DFT results

[PBEsol+DMFT] rhombohedral intermetallic NiAg6 (R-3m, #166): long-time d-shell moment in the paramagnet (maximum over sites) = 0.410 Bohr magnetons, instantaneous d-shell moment (maximum over sites) = 0.986 Bohr magnetons, effective mass enhancement = 1.798
[PBEsol+DMFT] triclinic CoIrSb2O8 (P-1, #2), +0.75% isotropic strain within the (010) plane: long-time d-shell moment in the paramagnet (maximum over sites) = 0.194 Bohr magnetons, instantaneous d-shell moment (maximum over sites) = 1.282 Bohr magnetons, effective mass enhancement = 1.082
[PBEsol+DMFT] Ba2RuZnO6 (I4/mmm), on the lattice of Sr2RuZnO6: long-time d-shell moment in the paramagnet (maximum over sites) = 1.318 Bohr magnetons, instantaneous d-shell moment (maximum over sites) = 2.041 Bohr magnetons, effective mass enhancement = 2.083
[PBEsol+DMFT] hexagonal intermetallic Pd3Al (P63/mmc, #194): long-time d-shell moment in the paramagnet (maximum over sites) = 0.020 Bohr magnetons, instantaneous d-shell moment (maximum over sites) = 0.679 Bohr magnetons, effective mass enhancement = 1.033
[PBEsol+DMFT] orthorhombic intermetallic Mn3FePd2Ni6 (Pmm2, #25): long-time d-shell moment in the paramagnet (maximum over sites) = 3.621 Bohr magnetons, instantaneous d-shell moment (maximum over sites) = 3.762 Bohr magnetons
[PBEsol+DMFT] rhombohedral intermetallic PdNi6 (R-3m, #166): long-time d-shell moment in the paramagnet (maximum over sites) = 0.437 Bohr magnetons, instantaneous d-shell moment (maximum over sites) = 1.048 Bohr magnetons, effective mass enhancement = 2.499
[PBEsol+DMFT] rhombohedral intermetallic MnCo4In3 (R-3m, #166): long-time d-shell moment in the paramagnet (maximum over sites) = 3.589 Bohr magnetons, instantaneous d-shell moment (maximum over sites) = 3.739 Bohr magnetons
[PBEsol+DMFT] rhombohedral silver titanium chloride Ag2TiCl6 (R-3, #148), cell parameters taken from Ag2ZrCl6: long-time d-shell moment in the paramagnet (maximum over sites) = 0.025 Bohr magnetons, instantaneous d-shell moment (maximum over sites) = 1.290 Bohr magnetons
[PBEsol+DMFT] tetragonal intermetallic Ni4Pt4Cu (I4/mmm, #139): long-time d-shell moment in the paramagnet (maximum over sites) = 0.370 Bohr magnetons, instantaneous d-shell moment (maximum over sites) = 1.048 Bohr magnetons, effective mass enhancement = 1.790
[PBEsol+DMFT] CaPdSn2 (Cmcm): long-time d-shell moment in the paramagnet (maximum over sites) = 0.010 Bohr magnetons, instantaneous d-shell moment (maximum over sites) = 0.658 Bohr magnetons, effective mass enhancement = 1.004
[PBEsol+DMFT] rhombohedral tantalum niobium boride Ta2NbB6 (R-3m, #166): long-time d-shell moment in the paramagnet (maximum over sites) = 0.100 Bohr magnetons, instantaneous d-shell moment (maximum over sites) = 1.678 Bohr magnetons, effective mass enhancement = 1.025
[PBEsol+DMFT] monoclinic yttrium niobium oxide Y5Nb2O12 (C2/m, #12), +1% isotropic strain within the (001) plane: long-time d-shell moment in the paramagnet (maximum over sites) = 0.125 Bohr magnetons, instantaneous d-shell moment (maximum over sites) = 1.412 Bohr magnetons, effective mass enhancement = 1.205
[PBEsol+DMFT] trigonal Zr3VC2P2 (P-3m1, #164): long-time d-shell moment in the paramagnet (maximum over sites) = 0.201 Bohr magnetons, instantaneous d-shell moment (maximum over sites) = 1.828 Bohr magnetons, effective mass enhancement = 1.104
[PBEsol+DMFT] monoclinic NbPtS2Se2 (Pm, #6), at a pressure of 4 GPa: long-time d-shell moment in the paramagnet (maximum over sites) = 0.156 Bohr magnetons, instantaneous d-shell moment (maximum over sites) = 1.686 Bohr magnetons, effective mass enhancement = 1.065
[PBEsol+DMFT] monoclinic intermetallic Mn2Ag5Ga (P2/m, #10): long-time d-shell moment in the paramagnet (maximum over sites) = 3.724 Bohr magnetons, instantaneous d-shell moment (maximum over sites) = 3.811 Bohr magnetons
[PBEsol+DMFT] orthorhombic copper thallium sulfide Cu3TlS6 (Cmmm, #65): long-time d-shell moment in the paramagnet (maximum over sites) = 0.023 Bohr magnetons, instantaneous d-shell moment (maximum over sites) = 0.450 Bohr magnetons, effective mass enhancement = 1.007
[PBEsol+DMFT] tetragonal intermetallic MgFePd6 (P4/mmm, #123), +1% isotropic strain within the (001) plane: long-time d-shell moment in the paramagnet (maximum over sites) = 2.943 Bohr magnetons, instantaneous d-shell moment (maximum over sites) = 3.060 Bohr magnetons
[PBEsol+DMFT] rhombohedral gold vanadium oxide AuVO2 (R-3m, #166), at a pressure of 15 GPa: long-time d-shell moment in the paramagnet (maximum over sites) = 0.620 Bohr magnetons, instantaneous d-shell moment (maximum over sites) = 1.744 Bohr magnetons, effective mass enhancement = 1.696
[PBEsol+DMFT] tetragonal intermetallic NbZrInAl (P4mm, #99): long-time d-shell moment in the paramagnet (maximum over sites) = 0.110 Bohr magnetons, instantaneous d-shell moment (maximum over sites) = 1.726 Bohr magnetons, effective mass enhancement = 1.047
[PBEsol+DMFT] monoclinic intermetallic MnAu8Cu2 (C2/m, #12), +1.5% isotropic strain within the (100) plane: long-time d-shell moment in the paramagnet (maximum over sites) = 3.860 Bohr magnetons, instantaneous d-shell moment (maximum over sites) = 3.945 Bohr magnetons
[PBEsol+DMFT] tetragonal intermetallic Mg2Zr2Mn (I4/mmm, #139): long-time d-shell moment in the paramagnet (maximum over sites) = 0.266 Bohr magnetons, instantaneous d-shell moment (maximum over sites) = 1.857 Bohr magnetons, effective mass enhancement = 1.108
[PBEsol+DMFT] NiVO4 (P2/c), at 6 GPa: long-time d-shell moment in the paramagnet (maximum over sites) = 0.804 Bohr magnetons, instantaneous d-shell moment (maximum over sites) = 1.399 Bohr magnetons, effective mass enhancement = 2.763
[PBEsol+DMFT] hexagonal Ti3Cu4SiGe (P-6, #174): long-time d-shell moment in the paramagnet (maximum over sites) = 0.158 Bohr magnetons, instantaneous d-shell moment (maximum over sites) = 1.658 Bohr magnetons, effective mass enhancement = 1.175
[PBEsol+DMFT] hexagonal manganese rhodium germanide Mn2Rh3Ge (P63/mmc, #194) (remark: not the ground state): long-time d-shell moment in the paramagnet (maximum over sites) = 4.046 Bohr magnetons, instantaneous d-shell moment (maximum over sites) = 4.133 Bohr magnetons